DFT results

We ran MS0 on BaSrAl$_4$O$_8$ (No. 1) (remark: doubtful: the cell and its end members may not have kept one structure) and found that its enthalpy of mixing ΔH$_{mix}$ from the C2 end members SrAl$_2$O$_4$ and BaAl$_2$O$_4$ is 4.717 meV atom⁻¹.